DFT-HSE06 predicts that cubic zinc selenide has a calculated maximum bandgap in the neighbourhood of the Fermi energy of 2.422 eV and a calculated HOMO-LUMO gap of 2.422 eV. Measurements on it find a band gap of 2.6 eV (300 K). PET-MAD-S 1.6 (machine-learned potential) gives a neutral aluminum-on-molybdenum antisite defect in AlMo₂Ti₃ [P4/mmm] (24-atom cell, chemical potentials of the pure elements) a defect formation enthalpy ΔH_f of -1.1 eV. DFT-PBEsol predicts that Au₅Hf [C2/m] has a formation energy per atom of -0.3 eV/atom. DFT-PBEsol gives KPdH [Cmcm] a formation energy per atom of -0.2 eV/atom. r2SCAN+rVV10 gives an ultrathin sheet of SnWS₄ [Cm] (1 layer thick) a formation energy per atom of -0.4 eV/atom. DFT-r2SCAN gives a neutral Te-on-Se antisite (site 2 of 3) in CdHg4Se3Te2 [Cm] (30-atom cell) a calculated HOMO-LUMO gap of 0.000 eV. PET-MAD-S 1.6 (machine-learned potential) predicts that vanadium substituting for hafnium in CuZr₂Hf [P4/mmm] (1 out of 8) has a substitutional energy of 0.7 eV. DFT-r2SCAN gives a neutral Al vacancy (site 1 of 3) in InGa3Al3N7 [R3m] (42-atom cell) (remark: doubtful: the moment doesn't fit the electron count, so bands are partly filled on this k-mesh) a cell spin magnetic moment of 2.843 μ_B and a maximum spin magnetic moment on a single atom of 0.610 μ_B.